crystal  symmetry  case  functional  remark  result
Nb$_{2}$Cu$_{3}$Al  P6$_{3}$/mmc  zirconium incorporated on the niobium sublattice, substituted fraction x = 1/12  r2SCAN  -  near-Fermi-level density of states (DOS, window half-width ≈ 0.4 eV) 0.743 states/eV per atom; spin polarisation near the Fermi level -38.55 %; total spin moment per cell 11.17 Bohr magnetons; maximum local spin moment 0.832 Bohr magnetons
Mn$_{13}$Si$_{3}$  Pm$\bar{3}$m  magnesium incorporated on the manganese sublattice (site 2 of 4), substituted fraction x = 1/26  r2SCAN  doubtful: the cells may be in different spin or electronic states, so their differences needn't come from the stated change  cell parameter a 5.918 Å; ⟨d⟩ from the doped site to its 8 NNs 2.653 Å; volumetric strain based on volume per atom 11.10 %
CaYNi$_{2}$As$_{2}$  P$\bar{3}$m1  -  LDA  -  near-Fermi-level density of states (DOS, window half-width ≈ 0.4 eV) 0.551 states/eV per atom
Hf$_{4}$MoPd$_{3}$  P4/mmm  (110) face, 6.9 Å thick layer  HSE06  doubtful  near-Fermi-level density of states (DOS, window half-width ≈ 0.2 eV) 0.721 states/eV per atom